First-principles data

| Crystal | Space group | System | Functional | Remark | Result |
|---|---|---|---|---|---|
| alpha-quartz silica | - | complex formed by B replacing Si and an O vacancy defect, total spin moment of 1 μB in the 0 charge state and 0 μB in the -1 charge state | DD-r²SCAN | the pair isn't bound at some charges; one vibration describes it poorly; such barriers missed their lab check, and real ones can be far lower | classical barrier for electron capture at charge state 0 (configuration-coordinate diagram) 0.96 eV; electron capture barrier from Marcus theory (initial charge state 0) 0.05 eV |
| monoclinic hafnium oxide | P21/c, No. 14 | Te replacing O, O site in a shell of 3 Hf, mean radius 2.08 Å, charge states +2 and +1 with net moments of 0 μB and 1 μB respectively | HISS | it has rearranged away from the named sites; one charge is never the lowest (negative U); from an extrapolated curve; such barriers missed their lab check, and real ones can be far lower | classical barrier for electron capture at charge state +2 (configuration-coordinate diagram) 0.16 eV |
| β-silicon nitride | - | Mg replacing Si, total spin moment of 2 μB in the 0 charge state and 1 μB in the -1 charge state | r²SCAN | depends on the cell's size; from an extrapolated curve; such barriers missed their lab check, and real ones can be far lower | ΔEb for hole capture, q = -1 (classical, from potential energy curves along the configuration coordinate) 0.00 eV |
| 4H-silicon carbide | - | complex formed by Mg replacing Si and a C vacancy defect, at the h site of C and the k site of Si, spin moment 0 μB in charge state 0 and 1 μB in charge state -1 | HISS | from an extrapolated curve; such barriers missed their lab check, and real ones can be far lower | classical barrier for electron capture at charge state 0 (configuration-coordinate diagram) 0.23 eV |
| IGZO (InGaZnO4) | P2/m, No. 10 | complex formed by Hf replacing In and an O vacancy defect, In and O sites in an ordered cation arrangement, the In site with 6 O neighbours (mean distance 2.19 Å), the O site with 3 In + 1 Zn (mean distance 2.12 Å), net moment of 1 μB in charge state +2 and 0 μB in charge state +1, taking the metastable configuration of charge state +2 | DD-r²SCAN | one charge is never the lowest (negative U); the pair isn't bound at some charges; one vibration describes it poorly; from an extrapolated curve; such barriers missed their lab check, and real ones can be far lower | classical barrier for electron capture at charge state +2 (configuration-coordinate diagram) 0.01 eV |